- Sc6MoAs2 (No. 189): TM (remark: doubtful: it includes the strain energy of another functional's geometry) formation energy per atom -0.7 eV/atom
- Ba3SrSn2Te6 (No. 1): DFT (r2SCAN) formation energy per atom -1.4 eV/atom
- RbAgS3 (No. 15): DFT-LDA (remark: doubtful: it includes the strain energy of another functional's geometry) formation energy per atom -0.5 eV/atom
- AgOF (No. 12): DFT (PBEsol) formation energy per atom -0.5 eV/atom
- CsKSc2Te4 (No. 12): DFT (r2SCAN) formation energy per atom -1.5 eV/atom
- YCuP (No. 109): MACE-MPA-0 (machine-learned potential) formation energy per atom -1.0 eV/atom
- Bi2Ge3O9 (No. 176): SevenNet-0 (machine-learned potential) formation energy per atom -1.6 eV/atom
- Al2Ga3P2As3 (No. 8): DFT (PBEsol) formation energy per atom -0.4 eV/atom
- TiRu2Ni2Al3 (No. 38): DFT (r2SCAN) formation energy per atom -0.7 eV/atom
- ScRuIn (I4mm): r2SCAN+D3(BJ) formation energy per atom -0.5 eV/atom
- HfNb2Se6 (No. 12), 2D sheet, thickness 1 layer: SG4 (remark: doubtful: it includes the strain energy of another functional's geometry) formation energy per atom -1.0 eV/atom
- Ba2Ca2Sn2As3P (No. 8): DFT (r2SCAN) formation energy per atom -1.0 eV/atom